At the HSE06 on r²SCAN geometries level, an O atom (bonded to 2 In and 1 Ga; 3.40 Å from the defect) at an O vacancy holding one H (charge -1; as H on metal; the missing O was bonded to 2 Ga and 1 Zn; nearest metals Ga at 1.6 Å, Zn at 1.7 Å, Ga at 2.1 Å, Ga at 3.1 Å and Zn at 3.5 Å) in amorphous InGaZnO4 (cooled at 3 K/ps) (remark: such values missed their lab check; a learned potential made the glass; it may ionize in a larger cell; metals trap two of the electrons, and in HSE06 such forms are almost never as stable as charge +1) shows a quadrupole coupling C_Q of ¹⁷O of 5.87 MHz.